First-principles data

reaction cymene* → cyclo[C(CH(CH3)2)CHCHC(CH2)CHCH]* + H* on Ru(0001), cymene: p-cymene; rev-vdW-DF2; C-H distance in the transition state (breaking bond): 1.43 Å; magnitude of the transition state's imaginary frequency (rigid slab): 813 cm-1; net Bader charge on the adsorbate in the transition state: -0.41 e; zero-point correction to the forward barrier: -0.13 eV